First-principles data

Within B3LYP-D4/C-PCM, the first transition state for Al–N bond cleavage in Al(OH)F(H₂O)-NHAl(OH)₂(H₂O) (AlN cluster model) by HCl in water (3 further explicit waters, etchant at 1 mol/L, its parts already together, a path on which the metal first binds the new group; at this point: Al-Cl forms) is found to have an Al–N distance to the leaving group of 1.922 angstrom, a magnitude of the imaginary wavenumber of 60 cm⁻¹, an internuclear distance of the nascent Al–Cl bond of 3.141 angstrom and an angle between the incoming and leaving groups at the reaction center of 159 deg.
Within ωB97X-D3(BJ), the transition state of the gas-phase protolysis Al(N(CH3)2)3 + N2H4 → Al(N(CH3)2)2(NH2NH) + HN(CH3)2 (singlet path) is found to have a r(Al–N) for the bond being broken of 1.94 angstrom, a Mayer bond order of the scissile aluminum–nitrogen bond of 0.71, a r(H–N) for the bond being broken of 1.28 angstrom, a Mayer bond order of the scissile hydrogen–nitrogen bond of 0.45, a distance between the Al and N atoms of the bond being made of 1.97 angstrom and a Mayer bond order between the bond-forming Al and N atoms of 0.74.